{"formula": "Mn5Ga", "sg": "Cmmm, orthorhombic", "case": "biaxial ε_∥ = +0.5%, (001) plane", "xc": "DFT-PBEsol", "first-shell Ga bond distance (max.) [Å]": 2.964, "lattice strain perpendicular to the (001) planes [%]": -0.418}
{"formula": "Cu6GaSb", "sg": "Pmm2", "case": "at 15 GPa", "xc": "DFT (r2SCAN)", "first-shell Ga bond distance (max.) [Å]": 2.637, "volumetric change [%]": -8.932}
{"formula": "ordered Ga0.4Al0.3In0.3P0.4Sb0.6", "sg": "Cm, monoclinic", "case": "at 6 GPa", "xc": "hybrid DFT (HSE06)", "first-shell Ga bond distance (max.) [Å]": 2.561, "volumetric change [%]": -7.922}
{"formula": "ordered NaGaSe0.5Te1.5", "sg": "Fmm2, orthorhombic", "case": "biaxial ε_∥ = +1.2%, (010) plane", "xc": "DFT-PBEsol", "first-shell Ga bond distance (max.) [Å]": 2.654, "lattice strain perpendicular to the (010) planes [%]": -0.663}